{"formula": "zinc phosphorus trisulfide", "sg": "C2/m", "xc": "revPBE", "remark": "it relaxed far from the starting structure", "calculated minimum direct band gap [eV]": 2.46}